Formula  Space group  Method  Remark  Maximum zone-center phonon frequency (no LO-TO splitting) [cm^-1]
SnZn2SeS2  C2/m  PET-OMat-S (machine-learned potential)  without LO-TO splitting  299
PbCoF4  C2/m  PBEsol  without LO-TO splitting  433